| formula | space group | case | theory | remark | defect formation enthalpy ΔHf [eV] |
|---|---|---|---|---|---|
| In2PSb | Pm, monoclinic | neutral vacant indium site (site 5 of 6), 24-atom cell, from the pure elements | HSE06 | doubtful: it includes the strain energy of another functional's geometry | 3.29 |